Calculated properties

ordered Sn0.1Ge0.9 in R3m, uniaxially strained by -2.4% along [1-100]
functional: SevenNet-0 (machine-learned potential)
average volume per atom: 24.9 Å3/atom